tetragonal KSbO2S in #99 | PBE | volume 19.7 Å³ per atom
MoCo in Pm-3m | RPBE | volume 13.8 Å³ per atom